Calculated properties

At the DD-PBE0 on HSE06 geometries level, a defect pair of a hafnium atom occupying a lanthanum lattice site and a vacant oxygen site in hexagonal La₂O₃ [P-3m1, trigonal] (charge 0, spin 1/2, on the O site with 4 La at a mean 2.39 Å, about Cs symmetry, nucleus: La with 7 O at 2.37 to 2.88 Å, 3.75 Å from the atom with the most spin, mean of 2 alike) (remark: hardly checked against measurements for such a metal; this charge is never the stable one; the orbital term is left out, and may be large; the isotropic part lacks core polarization) shows an isotropic ¹³⁹La hyperfine coupling a of -14.3 MHz and an axial ¹³⁹La hyperfine coupling b (A∥ = a + 2b) of 2.34 MHz.